With PBEsol, we obtain for Cu5Au5Sn2 in P2 a DOS within ~0.4 eV of EF of 0.291 states/eV per atom.
Calculations on Co4N in Pm-3m (+2.25% biaxial strain in the (001) plane) with AM05 yield a volume of 10 A^3/atom.
With HSE06, we obtain for Mg2Pt4B in Cmmm (-3% biaxial strain in the (001) plane, other dimensions held) a calculated E_gap of 0.0 eV.
Calculations on Fe5Zn in Cmmm, No. 65 with r2SCAN (remark: doubtful: the average over energy may be far from the value at the Fermi level itself, and can even change the other way) yield a DOS within ~0.2 eV of EF of 0.479 states/eV per atom.